{"compound": "hexagonal WTiGe2", "space_group": "P-6m2", "method": "LDA", "volume [Å³/atom]": 15.2}